Compound & Case & Theory & Remark & C_Q(¹¹⁵In) [MHz] \\
\hline
amorphous InGaZnO4 (cooled at 270 K/ps) & In atom (bonded to 4 O and 1 H; to 5 O without the defect; 1.95 Å from the defect) at an O vacancy holding one H (charge +1; as H on metal; the missing O was bonded to 2 In and 1 Zn; nearest metals Zn at 1.9 Å, In at 2.1 Å, In at 2.3 Å, Ga at 3.2 Å and Ga at 3.3 Å) & HSE06 on r²SCAN geometries & such values missed their lab check, which had only other elements; a learned potential made the glass & -179 \\